Computed values

According to r²SCAN+SOC, a Pb atom occupying an In lattice site (Pb_In) (next to 2 Sb and 4 Se) in In2 Sb1 Se1 [P4/mmm, no. 123] (substituted fraction x = 1/16) has a density of states within about 0.4 eV of the Fermi level of 0.305 states/eV per atom.